## In2Al4N3P3 (P1), Zn-for-In substitution (site 1 of 2), on 1 of 4 sublattice sites
HSE06 results
density of states within about 0.4 eV of the Fermi energy: 0.087 states/eV per atom